{"compound": "m-HfO2", "system": "Mg_Hf-W_Hf complex, charge +1, spin 1/2, about C1 symmetry, nucleus: Hf with 7 O at 2.03 to 2.21 Å, 2.17 Å from the atom with the most spin", "method": "PBEsol on HSE06 geometries", "remark": "this charge is never the stable one; the isotropic part lacks core polarization", "¹⁷⁷Hf Fermi contact hyperfine interaction [MHz]": -14.9, "¹⁷⁷Hf anisotropic hyperfine parameter b (A∥ = a + 2b) [MHz]": -0.54}